First-principles data

Task: estimate the HSE06+D3(BJ)//r2SCAN+rVV10 result for one Re adatom on a Si(111) surface whose top Si atoms each carry one CH₃ (adsorption only, no surface reaction) (remark: the same calculation in r2SCAN+rVV10 missed its lab check; rests on an intact structure that is metastable against reacting with the surface).
Answer: single-atom adsorption strength relative to the gas-phase atom (higher = more strongly bound) 0.30 eV